Calculated properties

hexagonal SnTaS₂ in P6₃/mmc, r²SCAN geometry / r2SCAN + Boltzmann transport with a constant mean free path (remark: this method missed its lab check; may not be converged; the bands' parts of the mean Hall coefficient nearly cancel, so unequal scattering could change even its sign; so anisotropic that a polycrystal's value can lie far from the mean) / apparent carrier concentration from the magnitude of the mean Hall coefficient at 295 K 1.89 ×10²² cm⁻³ / μH(295 K) per nm of mean free path 1.36 cm2/V·s